Task: estimate the BEEF-vdW on rev-vdW-DF2 geometries result for an ordered monolayer of the carboxylic acid C7HF5O2 (R-COOH → RCOO* + ½ H2, R = pentafluorophenyl) on clean Ni(111) single-crystal surface (3.85 molecules per square nanometre, with 2 in the computational cell) (remark: not checked against measurements; uncertain by about 0.2 μB).
Answer: adsorption-induced change in the spin magnetic moment of the ferromagnetic slab 0.2 μB per molecule

Task: estimate the rev-vdW-DF2 result for an ordered monolayer of the thiol C6H5F9S (R-SH → RS* + ½ H2, R = 1H,1H,2H,2H-perfluorohexyl) on clean Co(0001) single-crystal surface (3.17 molecules per square nanometre, with 1 in the computational cell) (remark: not checked against measurements; uncertain by about 0.2 μB).
Answer: adsorption-induced change in the spin magnetic moment of the ferromagnetic slab -0.7 μB per molecule